| Formula | Symmetry | Theory | Result |
|---|---|---|---|
| Au9In2Zn | P-1 | r2SCAN | mean Bader charge (Au) -0.27 e; mean Bader charge (Zn) 0.66 e; mean Bader charge (In) 0.90 e |
| Br8Pa2Se | C2/m | r²SCAN+rVV10 | mean Bader charge (Pa) 2.37 e; mean Bader charge (Se) -0.76 e; mean Bader charge (Br) -0.50 e |
| LaPd9Zn3 | C2/m | r2SCAN | absorption of a small sphere in water (400 to 700 nm) 16 μm²/μm³; absorption of a small sphere in water (700 to 1350 nm) 5.6 μm²/μm³ |
| Nd6S17Si4 | P-1 | r2SCAN | volume 23.4 Å³/atom |
| Ca2P2Rh5Zn | P4/mbm | r2SCAN | bulk modulus 138 GPa |
| Br14Mn3Na6 | P3 | HSE06 | calculated least direct gap 1.33 eV |
| HfNi2Y | P4/mmm | r2SCAN | field gradient Vzz (Ni) -3.40 ×10²¹ V/m²; field gradient's asymmetry (Ni) 0.00; quadrupole coupling size (Ni) 13.3 MHz; highest NQR line (Ni) 6.66 MHz |
| Br2ClNd | Cmcm | r²SCAN+rVV10 | formation energy -2.36 eV/atom |
| CaLa2Mg3 | P4/mmm | r2SCAN | resistivity times mean free path along worst axis 26.2 ×10⁻¹⁶ Ω m² |
| Ga5Rh3 | P-1 | r2SCAN | elastic constant (C45) -8.9 GPa; elastic constant (C46) 2.6 GPa; elastic constant (C56) -9.5 GPa |
| La2PdPtZn | P21/m | r2SCAN | resistivity times mean free path along worst axis 30.9 ×10⁻¹⁶ Ω m² |
| Mn2O12P3Sn | R-3c | r²SCAN+U | magnetisation 0.47 T; spin polarisation at Fermi level 100 % |